DFT results

sodium scandium sulfide (NaSc2S3) in P-3m1, trigonal, (01-11) surface plane | r²SCAN+rVV10 | work function: 2.99 eV
ZrNb2C3 in P4/nmm, (001) surface | r2SCAN meta-GGA | work function: 3.61 eV